When Tl5SbSe6 in C2/m is calculated with r2SCAN+rVV10, the formation energy is -0.3 eV atom⁻¹. We ran DFT (r2SCAN) on Ca2RhCuSn4 in Amm2 and found that its formation energy is -0.5 eV atom⁻¹. When LaNiSiH in P4/nmm is calculated with DFT (r2SCAN), the formation energy is -0.8 eV atom⁻¹. When C14H20N2S2 in P-1 is calculated with r2SCAN+rVV10, the formation energy is -0.1 eV atom⁻¹. When Nb3PdCu in I4mm is calculated with DFT (r2SCAN), the formation energy is -0.1 eV atom⁻¹. We ran DFT (r2SCAN) on Ca5Ni9P7 in P-6 and found that its formation energy is -0.8 eV atom⁻¹. Experimentally, MgTe (wurtzite, P63mc) has a formation enthalpy of -209.2 kJ/mol, or -1.084 eV/atom (298 K). When MgTe in P4/m is calculated with r2SCAN+rVV10, the formation energy is -0.9 eV atom⁻¹. When DyTi2Ga4 in I4/mmm is calculated with DFT (r2SCAN), the formation energy is -0.6 eV atom⁻¹. When SrEuPBr in R3m is calculated with r2SCAN+rVV10, the formation energy is -1.8 eV atom⁻¹. When Cs2Ba3I8 in C2/m is calculated with r2SCAN+rVV10, the formation energy is -1.9 eV atom⁻¹. We ran r2SCAN+rVV10 on La5AgBi3 in P63/mcm and found that its formation energy is -0.9 eV atom⁻¹. We ran DFT (r2SCAN) on ZnGa5Al4 in I4 and found that its formation energy is 0.1 eV atom⁻¹. When PbBiNpO6 in P42nm is calculated with DFT (r2SCAN), the formation energy is -2.0 eV atom⁻¹. When IrPt3 in P4/nmm is calculated with DFT (r2SCAN), the formation energy is 0.0 eV atom⁻¹. We ran r2SCAN+rVV10 on AgBeCl4 in I-4 and found that its formation energy is -1.1 eV atom⁻¹. We ran DFT (r2SCAN) on CaLa2Ni4Al2 in C2/m and found that its formation energy is -0.4 eV atom⁻¹. We ran DFT (r2SCAN) on Ac2MgTiS6 in C2/m and found that its formation energy is -2.0 eV atom⁻¹. We ran DFT (r2SCAN) on LiEu2AlSi2 in Ibam and found that its formation energy is -0.5 eV atom⁻¹. We ran DFT (r2SCAN) on YPd8Al4 in I4/mmm and found that its formation energy is -0.8 eV atom⁻¹. When Ag3Ni2RhO6 in C2/m is calculated with r2SCAN+U, the formation energy is -0.8 eV atom⁻¹. When Na2MgHfO4 in P2/m is calculated with DFT (r2SCAN), the formation energy is -2.8 eV atom⁻¹. When MgRuTaO6 in P42nm is calculated with DFT (r2SCAN), the formation energy is -2.3 eV atom⁻¹. When Sr2Pd6BAs in R-3m is calculated with DFT (r2SCAN), the formation energy is -0.7 eV atom⁻¹. When Sn2(SO4)3 in P-1 is calculated with DFT (r2SCAN), the formation energy is -1.5 eV atom⁻¹.